With WC, we obtain for a (001) slab of wolframite-type MgWO4 (P2/c) (9.9 Å thick) (remark: doubtful: it includes the strain energy of another functional's geometry) a surface formation energy of 1.18 J/m^2.
With HSE06, we obtain for the (100) surface of Au2Cu8Si (C2/m) (19.0 Å film) (remark: doubtful: it includes the strain energy of another functional's geometry) a surface formation energy of 1.31 J/m^2.
With r2SCAN, we obtain for a (0001) slab of CrRu3 (P63/mmc) (6.3 Å thick) (remark: doubtful) a surface formation energy of 2.25 J/m^2.
Calculations on a (010) slab of ZrTaC2 (C2/m) (4.8 Å thick) with MACE-MPA-0 (machine-learned potential) yield a surface formation energy of 3.13 J/m^2.
With PET-OMat-S (machine-learned potential), we obtain for a (10-10) slab of MnPtF6 (R-3) (6.0 Å thick) (remark: not the ground state) a surface formation energy of 0.55 J/m^2.
Calculations on a (110) slab of NbW2Mo4 (Fmmm) (3.9 Å thick) with r2SCAN+SOC (remark: doubtful: it includes the strain energy of another functional's geometry) yield a surface formation energy of 3.22 J/m^2.
With LDA, we obtain for a (110) slab of K2NaZnF6 (Fm-3m) (11.7 Å thick) a surface formation energy of 0.56 J/m^2.
With PBEsol, we obtain for a (001) slab of LaRh4Sn6 (I-42m) (14.4 Å thick) a surface formation energy of 1.15 J/m^2.
Calculations on the (11-20) surface of Zr4InGeN2 (P-6m2) (8.1 Å film) with HISS (remark: doubtful: it includes the strain energy of another functional's geometry) yield a surface formation energy of 1.76 J/m^2.
Calculations on the (010) surface of Mg4La2PtAg (Amm2) (8.8 Å film) with r2SCAN yield a surface formation energy of 0.97 J/m^2.
With PET-MAD-S 1.6 (machine-learned potential), we obtain for a (101) slab of Ta3WMo2 (P4/mmm) (6.1 Å thick) a surface formation energy of 3.38 J/m^2.
Calculations on the (11-20) surface of SrCuGe (P63/mmc) (4.1 Å film) with LDA (remark: doubtful: it includes the strain energy of another functional's geometry) yield a surface formation energy of 1.19 J/m^2.
With r2SCAN, we obtain for a (101) slab of BaSr2Fe2O6 (I4/mmm) (7.6 Å thick) (remark: not the ground state) a surface formation energy of 0.76 J/m^2.
Calculations on a (110) slab of IrCo4 (I4/m) (7.9 Å thick) with PET-OMat-S (machine-learned potential) yield a surface formation energy of 2.58 J/m^2.
Calculations on a (001) slab of Fe2Pd6Au (Fmmm) (11.7 Å thick) with MACE-MPA-0 (machine-learned potential) yield a surface formation energy of 1.75 J/m^2.
With r2SCAN, we obtain for the (100) surface of BaTeSe (Imm2) (8.7 Å film) a surface formation energy of 0.48 J/m^2.
Calculations on the (001) surface of Au2Cu3Al2 (C2/m) (12.6 Å film) with PET-OMAD-S (machine-learned potential) yield a surface formation energy of 1.20 J/m^2.
With PBEsol, we obtain for the (101) surface of RhIn2 (I4/mcm) (4.3 Å film) (remark: doubtful: the cells may differ in a second way, such as a distortion that only some of them made, so their differences needn't come from the stated change) a surface formation energy of 1.03 J/m^2.
Calculations on a (010) slab of Mg2Rh3In (Cmmm) (13.2 Å thick) with BEEF-vdW (remark: doubtful: it includes the strain energy of another functional's geometry) yield a surface formation energy of 1.66 J/m^2.
Calculations on a (101) slab of Ag6Al (I4/mmm) (8.7 Å thick) with PET-MAD-S 1.6 (machine-learned potential) yield a surface formation energy of 1.07 J/m^2.
Calculations on a (100) slab of ZrInTe (I4/mmm) (6.0 Å thick) with MACE-MPA-0 (machine-learned potential) yield a surface formation energy of 0.78 J/m^2.
With PBEsol, we obtain for a (100) slab of CeRuSi3 (I4mm) (10.4 Å thick) a surface formation energy of 1.62 J/m^2.
With r2SCAN, we obtain for a (010) slab of CsPdTe (C2/m) (6.9 Å thick) a surface formation energy of 0.57 J/m^2.
With r2SCAN, we obtain for a (110) slab of TiSnS3Se (Imm2) (10.1 Å thick) a surface formation energy of 0.39 J/m^2.